{"compound": "Fm-3m HfO2(111) on P42/nmc ZrO2(101)", "method": "r2SCAN+rVV10 with HSE06 band edges", "valence band offset ΔEv (positive if lower in the substrate) [eV]": 0.695, "conduction band offset ΔEc (positive if lower in the substrate) [eV]": 0.435}
{"compound": "In0.625Ga0.375As0.25P0.75/InAlAs (62.5% In) heterostructure, coherently strained to (001)-oriented In0.625Al0.375As", "method": "HSE06 with spin–orbit coupling", "conduction band offset ΔEc (positive if lower in the first layer) [eV]": 0.0755, "valence band offset ΔEv (positive if lower in the second layer) [eV]": 0.0125, "calculated energy gap of the first layer [eV]": 1.05, "calculated energy gap of the second layer [eV]": 1.13}
{"compound": "P4/nmm BiOBr(001) on P4/nmm NdSF(001), fit 2", "method": "r2SCAN+rVV10", "W_sep [J m-2]": 0.217, "d_min (film–substrate) [Å]": 3.43, "interface dipole (ID) [eV]": -0.0372}
{"compound": "GaSb/Cd0.9375Mg0.0625S0.4375Se0.5625 on GaSb(110)", "method": "HSE06 with spin–orbit coupling", "remark": "this method failed a lab check: barrier for electrons", "conduction band offset ΔEc (positive if lower in the first layer) [eV]": -0.636}
{"compound": "cubic AlP (100) on monoclinic InGa3N4 (010) [wurtzite (11-20)]", "method": "r2SCAN+rVV10", "W_sep [J m-2]": 2.15, "d_min (film–substrate) [Å]": 1.83, "interface dipole (ID) [eV]": 0.0334}
{"compound": "rhombohedral RbLuO2 (0001) on orthorhombic BiNbO4 (010)", "method": "r2SCAN+rVV10", "W_sep [J m-2]": 0.889, "d_min (film–substrate) [Å]": 2.19, "interface dipole (ID) [eV]": -3.46}
{"compound": "TaAu", "space_group": "P4/mmm", "method": "r²SCAN", "compression modulus [GPa]": 213}
{"compound": "distorted antiperovskite Ca3AsN (110)/trigonal La2O3 (0001)", "method": "r2SCAN+rVV10 with HSE06 band edges", "valence band offset ΔEv (positive if lower in the substrate) [eV]": 3.20, "conduction band offset ΔEc (positive if lower in the substrate) [eV]": -0.441}
{"compound": "Fm-3m Pt(100) on Pnnm CrB4(100), fit 3", "method": "r2SCAN+rVV10", "W_sep [J m-2]": 5.03, "d_min (film–substrate) [Å]": 2.02, "contact potential across the interface [eV]": 1.04}
{"compound": "AuMg on amorphous Al2O3", "method": "r²SCAN", "remark": "a learned potential made the glass; this method failed a lab check: effective work function on HfO₂", "effective work function (EWF) [eV]": 3.44}
{"compound": "SiGe (96.875% Ge)/SiGe (18.75% Ge) heterostructure, coherently strained to (110)-oriented Si", "method": "HSE06 with spin–orbit coupling", "conduction band offset ΔEc (positive if lower in the first layer) [eV]": -0.104, "calculated energy gap of the second layer [eV]": 0.955}
{"compound": "trigonal PtS2 (0001)/orthorhombic TaVO5 (010)", "method": "r2SCAN+rVV10 with HSE06 band edges", "valence band offset ΔEv (positive if lower in the substrate) [eV]": 3.35, "conduction band offset ΔEc (positive if lower in the substrate) [eV]": 1.05}